Calculated properties

r2SCAN meta-GGA gives intermetallic TiIrPtZn [F-43m] an ε<sub>2</sub> at 3 eV excluding the intraband (Drude) term of 23 and an ε<sub>2</sub> at 5 eV excluding the intraband (Drude) term of 11. r2SCAN meta-GGA gives the yttrium uranium plutonium nitride Y<sub>2</sub>UPu<sub>3</sub>N<sub>6</sub> [C2/m] an E(VB) − E(VB−1) in the spin channel of the valence-band maximum of 0.03 eV.